monoclinic LaPt₂Ge₂ (P2₁/c)
functional: r2SCAN
calculated E_gap: 0.00 eV
measured: band gap 0 eV (a metal, no gap)

BaBe2MnF8 (C2/m)
functional: HSE06
calculated E_gap: 5.84 eV

LuSe₂Br₂ (P1̄)
functional: r2SCAN+rVV10
calculated E_gap: 1.36 eV

CaYCuS3 (Pnma)
functional: HSE06
calculated E_gap: 2.09 eV

Fr₃Cu₃As₂ (R3̄m)
functional: HSE06
calculated E_gap: 1.91 eV

C₄H₂BrIN₂ (Pnma)
functional: HSE06
calculated E_gap: 3.87 eV

LaGaSb₂ (P6/mmm)
functional: r2SCAN+rVV10
calculated E_gap: 0.00 eV

Ba₃Fe₂NpO₉ (P3̄m1)
functional: r2SCAN+U
calculated E_gap: 2.67 eV